Calculated properties

formula	system	method	remark	solute binding energy relative to a substitutional site in bulk Cu, negative if bound [eV]
Cr at the Σ11 (113)[1-10] symmetric tilt grain boundary of fcc Cu	substitutional at the most compressed Cu site, one solute per 0.85 nm²	DFT-r2SCAN	this method missed its lab check	0.05